According to transition-state theory with Eckart tunneling on PBE0-D3(BJ)//ωB97X-D3(BJ), the CoCl + HCl abstraction channel of the gas-phase H + CoCl2 reaction (remark: not checked against measurements; in ωB97M-V at 300 °C it's limited by collisions, so only an upper bound; overstated, as the saddle lies below the reactants) has a common logarithm of the high-pressure limiting rate coefficient in cm³ molecule⁻¹ s⁻¹ at 100 °C of -8.7, a common logarithm of the high-pressure limiting rate coefficient in cm³ molecule⁻¹ s⁻¹ at 200 °C of -8.6, a common logarithm of the high-pressure limiting rate coefficient in cm³ molecule⁻¹ s⁻¹ at 300 °C of -8.6 and a common logarithm of the high-pressure limiting rate coefficient in cm³ molecule⁻¹ s⁻¹ at 400 °C of -8.5. According to r²SCAN+rVV10, the reaction BH2* → BH* + H* (decomposition of an adsorbed fragment; the group's H moves to a surface Si atom that is three or more bonds from its site, and its B atom bonds to a surface Si atom that is bonded to its site) at the two atoms of one dimer (Si-BH2 and Si-H) on otherwise clean Si(001) 2×1 surface with one C atom in the nearest equivalent outermost-layer site not bonded to the site (2.36 nm² simulation cell) (remark: the reference surface relaxed to a lower form; the surface rearranged as it relaxed) has a transition-state interatomic distance of the H–Si bond made in the reaction of 1.65 Å, a transition-state interatomic distance of the B–Si bond made in the reaction of 2.00 Å, a d(B–H) at the TS (bond cleaved) of 1.91 Å and a lower-bound estimate of the transition structure's imaginary frequency of 689 cm-1. At the harmonic transition-state theory on r²SCAN+rVV10//rev-vdW-DF2 level, Rh(111): Rh(C2H4)(acac)* -> Rh(C2H4)* + acac* (acac: acetylacetonate) (remark: the same calculation in rev-vdW-DF2 missed its lab check on barriers; the slab's lower magnetic state isn't used) shows a log10(k1/s⁻¹), forward step, T = 200 °C of 9.6, a log10(k1/s⁻¹), forward step, T = 300 °C of 10.2, a log10(k1/s⁻¹), forward step, T = 400 °C of 10.7 and a 300 °C reverse rate constant per site at unit coverages, log10(k/s⁻¹) of 10.7. According to ωB97M-V/SMD//B3LYP-D4, aqueous-phase Si(OH)2F-NHSiH3 (before the bond indicated by the dash is attacked) has a Wiberg index of the scissile Si–N bond to the leaving group of 0.81, an IAO charge on the central Si atom of 1.97 e, an IAO partial charge of the leaving nitrogen atom of -1.22 e, a HOMO level of -10.157 eV and a lowest virtual orbital energy εL (possibly a diffuse state) of 0.668 eV. According to LDA, strontium- and zirconium-codoped wurtzite AlN, with 25% and 25% of cation sites occupied, respectively (stress-free, Al24Sr12Zr12N48 SQS supercell, one configuration, monodomain) (remark: the same calculation in r2SCAN+rVV10 missed its lab check) has a piezoelectric charge constant d33 of 28.1 pm/V, a piezoelectric charge constant d31 of -10.1 pm/V, a piezoelectric charge constant d15 of -6.3 pm/V and a substrate-clamped piezoelectric response d33,f along c of 14.32 pm/V. At the r²SCAN-D4//ωB97X-D3(BJ) level, the gas-phase dissociative electron attachment e⁻ + 4-NCC6H4NH2 → C7H5N2 (SMILES N#Cc1ccc([NH])cc1) + H⁻ (parent molecule: 4-aminobenzonitrile) (remark: not checked against measurements) shows a reaction threshold energy from thermochemistry at 0 K of 3.13 eV. At the HSE06 (relaxed in HSE06) level, N_O in a-In2O3 (at an O site with original In–O bond lengths of 2.17, 2.18, 2.29 and 2.37 Å) (remark: a learned potential made the glass; not checked against measurements, and a related check on crystals missed; one site in one model) shows a reaction energy ΔE for V_O (charge +2) + ½N2 → filled site (charge -1) with EF at the conduction band minimum (negative if favourable) of 3.40 eV. At the PBE0-D3(BJ) level, gaseous NbI5 shows a dipole moment of 0.01 D, a highest occupied molecular orbital (HOMO) energy of -7.27 eV, a calculated energy difference between the LUMO and the HOMO of 2.99 eV, an E_ZPE of 8.9 kJ/mol, an entropy at 298 K and standard pressure of 475 J/(mol K) and a harmonic wavenumber of the strongest infrared band of 238 cm-1. According to r²SCAN on r²SCAN+rVV10 geometries, one H2O molecule in methylated silica glass (SiCOH) with three Si atoms for every two methyl groups (simulation cell Si27C18O45H54) (remark: not checked against measurements; the glass is a bond-switching model) has an E_sol (most stable site, vs. free gas, < 0 if bound, median of 5 cells) of -0.33 eV. According to B2GP-PLYP-D3(BJ)//ωB97X-D3(BJ), the gas-phase dissociative ionization e⁻ + TiEtCl3 → TiCl3⁺ + C2H5 + 2 e⁻ (remark: not checked against measurements) has a reaction threshold energy from thermochemistry at 0 K of 11.00 eV. At the LAK on r²SCAN geometries level, a Ga atom (bonded to 4 O; 2.65 Å from the defect) at interstitial H (charge -1; as H on metal; nearest metals Ga at 1.5 Å, Ga at 2.7 Å, In at 2.8 Å, Ga at 3.0 Å and Ga at 3.0 Å) in amorphous 1:2:1 indium-gallium-zinc oxide (remark: such values missed their lab check; a learned potential made the glass; usually not the lowest form at this charge; includes a lasting rearrangement of the glass; the sign means little, as η is near 1) shows a ⁷¹Ga NMR quadrupolar coupling parameter C_Q of -14.1 MHz. According to transition-state theory on optB88-vdW//r²SCAN+rVV10, the reaction AcOH → OAc* + H* (by O-H scission, opening one of the surface's Si-O bonds; AcOH = acetic acid) on model SiOCH: methylated a-SiO2, 2.8 Si-CH3 nm⁻², 1.4 OH nm⁻² (A = 1.45 nm², P = 10 Pa) (remark: r2SCAN+rVV10 missed its lab check on sticking probabilities; a lower, reacted state exists; one patch of a glass that a learned potential made; the slab may have a lower form; with estimated vibrations) has a log10 k_fwd (k_fwd in s⁻¹, adsorbed reactant) at 250 °C of -3.4.